C₆Ge₃Sn in R3m by DFT-r2SCAN → mass density 5.681 g/cm3, ⟨dNN⟩ 1.826 Å, lattice constant a 2.946 Å, c 47.67 Å, mean C-site bond distance (CN = 4) 1.804 Å